Simulation summary

- Li2Hg2PSb [R3m], -0.5% uniaxial strain along [1-100]: PET-MAD-S 1.6 (machine-learned potential) lowest ω$_{opt}$(Γ) (< 0 if imaginary) 22.80 cm-1
- BS [Fmm2]: rVV10 lowest ω$_{opt}$(Γ) (< 0 if imaginary) 193.2 cm-1
- InPtRhMn [F$\bar{4}$3m]: r2SCAN lowest ω$_{opt}$(Γ) (< 0 if imaginary) 134.6 cm-1
- GaZn$_2$PN$_4$ [I$\bar{4}$], (001) biaxial strain, ε = +2%: PBEsol lowest ω$_{opt}$(Γ) (< 0 if imaginary) 167.5 cm-1
- LiNbO3-type ZnGeO3 [R3c], +3.6% shear strain between [1-100] and [11-20]: PBEsol lowest ω$_{opt}$(Γ) (< 0 if imaginary) 122.8 cm-1, average high-frequency dielectric constant 4.855, long-wavelength index of refraction (isotropic average) 2.203
- ordered Cd$_{0.75}$Zn$_{0.25}$Se$_{0.75}$Te$_{0.25}$ [Pm], (010) biaxial strain, ε = -0.8%: PET-MAD-S 1.6 (machine-learned potential) lowest ω$_{opt}$(Γ) (< 0 if imaginary) 34.48 cm-1
- Co$_2$NiGeSi$_2$ [P4mm]: r2SCAN lowest ω$_{opt}$(Γ) (< 0 if imaginary) 72.75 cm-1
- Sc2BAlN4 [P3m1]: r2SCAN lowest ω$_{opt}$(Γ) (< 0 if imaginary) -225.4 cm-1, average high-frequency dielectric constant 5.846, long-wavelength index of refraction (isotropic average) 2.418, linear birefringence (e-ray index minus o-ray index) -0.180
- Li$_2$KAs [R3m]: PET-OMat-S+D3(BJ) (machine-learned potential) lowest ω$_{opt}$(Γ) (< 0 if imaginary) 64.59 cm-1, average κ$_L$ at 300 K 3.013 W/(m K), phonon thermal conductivity perpendicular to the c-axis at 300 K 3.702 W/(m K), lattice thermal conductivity in the c direction at 300 K 1.636 W/(m K), mean κ$_{lat}$ of the monoisotopic crystal at T = 300 K 3.033 W/(m K)
- Pt$_3$Hf$_2$ [I4/mmm]: PBEsol lowest ω$_{opt}$(Γ) (< 0 if imaginary) 75.53 cm-1
- ordered Mg$_{0.75}$Cd$_{0.25}$O [C2/m]: r2SCAN lowest ω$_{opt}$(Γ) (< 0 if imaginary) 147.6 cm-1, average κ$_L$ at 300 K 7.793 W/(m K), mean κ$_{lat}$ of the monoisotopic crystal at T = 300 K 7.994 W/(m K)
- GaIn$_2$NSb$_2$ [P3m1]: r2SCAN lowest ω$_{opt}$(Γ) (< 0 if imaginary) 24.30 cm-1
- HgPb3Se3Te [R3m]: PET-OMAD-S (machine-learned potential) lowest ω$_{opt}$(Γ) (< 0 if imaginary) 30.51 cm-1
- SrPbHf2O6 [Imm2], -2% uniaxial strain along [001]: PBEsol lowest ω$_{opt}$(Γ) (< 0 if imaginary) 36.03 cm-1, average high-frequency dielectric constant 5.421, long-wavelength index of refraction (isotropic average) 2.328
- HfV2C2 [Immm]: HSE06 lowest ω$_{opt}$(Γ) (< 0 if imaginary) 160.2 cm-1
- Be$_3$CdSTe$_3$ [R3m]: r2SCAN lowest ω$_{opt}$(Γ) (< 0 if imaginary) 71.04 cm-1
- AgIrCaBaN [Imma], (001) biaxial strain, ε = +0.5%: r2SCAN lowest ω$_{opt}$(Γ) (< 0 if imaginary) 16.00 cm-1
- ordered CdS$_{0.75}$Te$_{0.25}$ [R3m]: PBEsol lowest ω$_{opt}$(Γ) (< 0 if imaginary) 24.48 cm-1
- ordered In$_{0.25}$Ga$_{0.75}$As [R3m]: PBEsol lowest ω$_{opt}$(Γ) (< 0 if imaginary) 39.47 cm-1, average κ$_L$ at 300 K 16.72 W/(m K), phonon thermal conductivity perpendicular to the c-axis at 300 K 18.54 W/(m K), lattice thermal conductivity in the c direction at 300 K 13.09 W/(m K), mean κ$_{lat}$ of the monoisotopic crystal at T = 300 K 16.89 W/(m K)
- In$_2$S [P$\bar{3}$m1]: PBEsol lowest ω$_{opt}$(Γ) (< 0 if imaginary) 79.56 cm-1
- Hg$_2$CdSSe$_2$ [Cmc2$_1$]: r2SCAN lowest ω$_{opt}$(Γ) (< 0 if imaginary) 19.90 cm-1, average κ$_L$ at 300 K 0.556 W/(m K), mean κ$_{lat}$ of the monoisotopic crystal at T = 300 K 0.557 W/(m K)
- Co$_2$N [Pnnm]: LDA lowest ω$_{opt}$(Γ) (< 0 if imaginary) 117.0 cm-1
- ordered Mg$_{0.5}$Cd$_{0.5}$GeAs$_2$ [I$\bar{4}$]: PBE0 lowest ω$_{opt}$(Γ) (< 0 if imaginary) 60.80 cm-1
- Sn3ZnO4 [Amm2], -1% biaxial strain in the (001) plane: r²SCAN+D3(BJ) lowest ω$_{opt}$(Γ) (< 0 if imaginary) 77.74 cm-1
- Ni$_2$Al$_3$ [Immm], +2% (100) biaxial strain, out-of-plane dimension fixed: r2SCAN lowest ω$_{opt}$(Γ) (< 0 if imaginary) 81.91 cm-1
- VW$_3$CN [Imm2], (010) biaxial strain, ε = -3%: PET-MAD-S 1.6 (machine-learned potential) lowest ω$_{opt}$(Γ) (< 0 if imaginary) 111.3 cm-1
- RuTa$_2$ [P$\bar{3}$m1]: HSE06 lowest ω$_{opt}$(Γ) (< 0 if imaginary) 140.2 cm-1
- scheelite ZrGeO$_4$, (001) biaxial strain, ε = +1.5%: r2SCAN lowest ω$_{opt}$(Γ) (< 0 if imaginary) 170.4 cm-1
- ordered Rb$_3$AuI$_{0.5}$Br$_{1.5}$ [C2]: r2SCAN lowest ω$_{opt}$(Γ) (< 0 if imaginary) 32.09 cm-1, average high-frequency dielectric constant 2.807, long-wavelength index of refraction (isotropic average) 1.675
- Al$_3$Ga$_5$N$_7$Sb [P3m1]: MACE-MPA-0 (machine-learned potential) lowest ω$_{opt}$(Γ) (< 0 if imaginary) 37.72 cm-1
- Ag2ZnSiO4 [Pc], +1% uniaxial strain along [001], other dimensions held: HSE06 lowest ω$_{opt}$(Γ) (< 0 if imaginary) 45.69 cm-1
- ordered Cd$_{0.2}$Zn$_{0.8}$Se$_{0.8}$Te$_{0.2}$ [R3m], (11$\bar{2}$0) biaxial strain, ε = +1.6%: r2SCAN lowest ω$_{opt}$(Γ) (< 0 if imaginary) 26.96 cm-1